Calculated properties

Task: estimate the HSE06 on r2SCAN geometries result for a Ga atom (bonded to 4 O at 1.85 to 1.87 Å) in amorphous gallium zinc oxide with an atomic Ga:Zn ratio of 5:1 (defect-free, quenched sample 5) (remark: such values missed their lab check; a learned potential made the glass).
Answer: quadrupole coupling C_Q of ⁷¹Ga -17.6 MHz

Task: estimate the DFT (r2SCAN) result for a Ga atom (bonded to 4 O; 3.52 Å from the defect) at an O vacancy holding two H (charge +2; as one H on metal and a hydroxyl; the missing O was bonded to 2 Ga; nearest metals Ga at 1.8 Å, Ga at 2.0 Å, Ga at 2.7 Å, In at 3.3 Å and In at 3.5 Å) in amorphous In-Ga oxide (In:Ga = 1:2) (remark: such values missed their lab check; a learned potential made the glass).
Answer: quadrupole coupling C_Q of ⁷¹Ga 19.1 MHz and field-gradient asymmetry η 0.48

Task: estimate the DFT (r2SCAN) result for a Ga atom (bonded to 5 O; 2.77 Å from the defect) at interstitial H (charge -1; as a hydroxyl; nearest metals Ga at 2.5 Å, Zn at 2.5 Å, Zn at 2.5 Å, Zn at 2.6 Å and Ga at 2.7 Å) in amorphous gallium zinc oxide with an atomic Ga:Zn ratio of 2:1 (remark: such values missed their lab check; a learned potential made the glass; metals trap two of the electrons; includes a lasting rearrangement of the glass).
Answer: quadrupole coupling C_Q of ⁷¹Ga -8.4 MHz and field-gradient asymmetry η 0.21

Task: estimate the HSE06 on r2SCAN geometries result for a Ga atom (bonded to 4 O; 3.52 Å from the defect) at an O vacancy with one H 4.0 Å away (charge -1; as H on metal; the missing O was bonded to 1 Ga and 2 Zn; the metals nearest to the vacant site are Zn at 1.4 Å, Zn at 1.7 Å, Ga at 2.1 Å, Ga at 3.1 Å and Zn at 3.2 Å) in amorphous Ga-Zn oxide (Ga:Zn = 1:2) (remark: such values missed their lab check; a learned potential made the glass; metals trap two of the electrons, and in HSE06 such forms are almost never as stable as charge +1).
Answer: quadrupole coupling C_Q of ⁷¹Ga 14.8 MHz

Q: What does LAK on r2SCAN geometries give for a Ga atom (bonded to 5 O; 3.89 Å from the defect) at an O vacancy with one H 2.7 Å away (charge -1; as H on metal; the missing O was bonded to 1 In and 3 Zn; the metals nearest to the vacant site are In at 1.4 Å, Zn at 2.2 Å, Zn at 2.4 Å, Zn at 3.0 Å and In at 3.2 Å) in amorphous InGaZnO4 (remark: such values missed their lab check; a learned potential made the glass; metals trap two of the electrons, and in HSE06 such forms are almost never as stable as charge +1; includes a lasting rearrangement of the glass)?
A: The quadrupole coupling C_Q of ⁷¹Ga is 9.9 MHz.

Task: estimate the LAK on r2SCAN geometries result for a Ga atom (bonded to 5 O; 3.84 Å from the defect) at interstitial H (charge -1; as H on metal; nearest metals Ga at 1.6 Å, Ga at 1.9 Å, Ga at 2.6 Å, Ga at 2.9 Å and Ga at 3.0 Å) in amorphous indium gallium oxide with an atomic In:Ga ratio of 1:5 (remark: such values missed their lab check; a learned potential made the glass; usually not the lowest form at this charge).
Answer: quadrupole coupling C_Q of ⁷¹Ga 23.6 MHz

Q: What does HSE06 on r2SCAN geometries give for a Ga atom (bonded to 4 O at 1.82 to 1.88 Å) in amorphous InGaZnO_x (In/Ga/Zn molar ratio 3/1/1) (defect-free, quenched sample 6) (remark: such values missed their lab check; a learned potential made the glass)?
A: The quadrupole coupling C_Q of ⁷¹Ga is -11.3 MHz.

Q: What does DFT (r2SCAN) give for a Ga atom (with a share of the trapped electrons; neighbours O at 2.11, 2.17 and 2.18 Å; nearest metal Ga at 3.08 Å; 3.15 Å from the defect) at interstitial H (charge -1; as a hydroxyl; nearest metals Ga at 2.5 Å, Ga at 2.6 Å, Ga at 2.9 Å, Ga at 3.2 Å and Ga at 3.2 Å) in Ga$_{2}$O$_{3}$ in the amorphous phase (remark: such values missed their lab check; a learned potential made the glass; it may ionize in a larger cell; metals trap two of the electrons)?
A: The quadrupole coupling C_Q of ⁷¹Ga is 9.9 MHz and the field-gradient asymmetry η is 0.76.

Q: What does DFT (r2SCAN) give for a Ga atom (bonded to 5 O at 1.84 to 2.09 Å) in amorphous indium gallium oxide with an atomic In:Ga ratio of 2:1 (defect-free, quenched sample 5) (remark: such values missed their lab check; a learned potential made the glass)?
A: The quadrupole coupling C_Q of ⁷¹Ga is -23.6 MHz and the field-gradient asymmetry η is 0.51.

Q: What does DFT (r2SCAN) give for a Ga atom (neighbours O at 1.77, 1.83, 1.86 and 1.88 Å; nearest metal Ga at 3.03 Å; 2.3 Å from the defect) at interstitial H (charge +1; as a hydroxyl; nearest metals Ga at 2.3 Å, Zn at 2.5 Å, In at 2.6 Å, Ga at 3.0 Å and In at 3.2 Å) in amorphous In-Ga-Zn oxide (In:Ga:Zn = 2:3:1) (remark: such values missed their lab check; a learned potential made the glass)?
A: The quadrupole coupling C_Q of ⁷¹Ga is -12.2 MHz and the field-gradient asymmetry η is 0.28.

Q: What does DFT (r2SCAN) give for a Ga atom (bonded to 4 O at 1.83 to 1.90 Å) in amorphous gallium zinc oxide with an atomic Ga:Zn ratio of 1:1 (defect-free, quenched sample 5) (remark: such values missed their lab check; a learned potential made the glass)?
A: The quadrupole coupling C_Q of ⁷¹Ga is -8.0 MHz and the field-gradient asymmetry η is 0.32.

Q: What does HSE06 on r2SCAN geometries give for a Ga atom (bonded to 6 O; 3.02 Å from the defect) at interstitial H (charge +1; as a hydroxyl; nearest metals Ga at 2.3 Å, Ga at 2.4 Å, Ga at 2.7 Å, Ga at 3.0 Å and Ga at 3.0 Å) in amorphous InGaZnO_x (In/Ga/Zn molar ratio 1/4/1) (remark: such values missed their lab check; a learned potential made the glass)?
A: The quadrupole coupling C_Q of ⁷¹Ga is -25.9 MHz.

Task: estimate the LAK on r2SCAN geometries result for a Ga atom (bonded to 5 O; 3.47 Å from the defect) at an O vacancy holding two H (charge +2; as one H on metal and a hydroxyl; the missing O was bonded to 4 Zn; nearest metals Zn at 1.8 Å, Zn at 2.1 Å, Zn at 2.7 Å, Zn at 2.9 Å and Ga at 3.5 Å) in amorphous InGaZnO_x (In/Ga/Zn molar ratio 1/3/6) (remark: such values missed their lab check; a learned potential made the glass).
Answer: quadrupole coupling C_Q of ⁷¹Ga 9.1 MHz

Task: estimate the HSE06 on r2SCAN geometries result for a Ga atom (bonded to 5 O; to 4 O without the defect; 3.66 Å from the defect) at an O vacancy (charge +2; the missing O was bonded to 1 In and 2 Ga; nearest metals In at 2.4 Å, Ga at 2.9 Å, In at 3.3 Å, Ga at 3.4 Å and Ga at 3.5 Å) in amorphous In-Ga oxide (In:Ga = 1:1) (remark: such values missed their lab check; a learned potential made the glass; includes a lasting rearrangement of the glass).
Answer: quadrupole coupling C_Q of ⁷¹Ga 13.5 MHz

Q: What does DFT (r2SCAN) give for a Ga atom (with a share of the trapped electrons; neighbours O at 1.87, 1.88 and 1.92 Å; nearest metal Zn at 2.39 Å; 3.56 Å from the defect) at an O vacancy holding one H (charge -1; as H on metal; the missing O was bonded to 1 In and 3 Zn; nearest metals Zn at 2.0 Å, Zn at 2.2 Å, In at 2.2 Å, Zn at 2.4 Å and Zn at 3.2 Å) in amorphous InGaZnO_x (In/Ga/Zn molar ratio 2/1/3) (remark: such values missed their lab check; a learned potential made the glass; it may ionize in a larger cell; metals trap two of the electrons, and in HSE06 such forms are almost never as stable as charge +1)?
A: The quadrupole coupling C_Q of ⁷¹Ga is -16.3 MHz and the field-gradient asymmetry η is 0.29.

Task: estimate the LAK on r2SCAN geometries result for a Ga atom (bonded to 4 O; to 5 O without the defect; 1.96 Å from the defect) at an O vacancy (charge +2; the missing O was bonded to 2 In, 1 Ga and 1 Zn; nearest metals In at 1.9 Å, Ga at 2.0 Å, In at 2.6 Å, In at 2.9 Å and Zn at 3.2 Å) in amorphous InGaZnO_x (In/Ga/Zn molar ratio 3/1/2) (remark: such values missed their lab check; a learned potential made the glass; includes a lasting rearrangement of the glass).
Answer: quadrupole coupling C_Q of ⁷¹Ga 19.9 MHz

Task: estimate the HSE06 on r2SCAN geometries result for a Ga atom (bonded to 5 O at 1.85 to 2.04 Å) in amorphous indium gallium oxide with an atomic In:Ga ratio of 3:1 (defect-free, quenched sample 5) (remark: such values missed their lab check; a learned potential made the glass).
Answer: quadrupole coupling C_Q of ⁷¹Ga -15.4 MHz